{"formula": "amorphous SiO2 with 4.1 OH per 100 Å² of surface", "case": "TaCl5 adsorbed on a full inhibitor layer of (dimethylamino)trimethylsilane (bound by SiMe3(NMe2) + H* → SiC3H9* + C2H7N; 2.8 per nm²), less one molecule per cell,, 1.45 nm² supercell", "xc": "transition-state theory on optB88-vdW//r2SCAN+rVV10", "remark": "not checked against measurements; one patch of a glass that a learned potential made; the slab has a lower form; with estimated vibrations", "Arrhenius activation energy of molecular desorption (400 °C) [eV]": 0.91, "log10 of the rate constant of molecular desorption in s⁻¹ (250 °C)": 8.7, "log10 of the rate constant of molecular desorption in s⁻¹ (400 °C)": 10.7, "log10 of the rate constant of molecular desorption in s⁻¹ (550 °C)": 12.0}
{"formula": "InGaZnO4 in a low-density amorphous state at 4.75 g/cm³", "case": "In atom (bonded to 5 O; 3.53 Å from the defect) at interstitial H (charge +1; as a hydroxyl; nearest metals In at 2.5 Å, In at 2.6 Å, In at 2.7 Å, Zn at 2.9 Å and Ga at 3.2 Å)", "xc": "HSE06 on r2SCAN geometries", "remark": "such values missed their lab check, which had only other elements; a learned potential made the glass", "quadrupole coupling C_Q of ¹¹⁵In [MHz]": -300}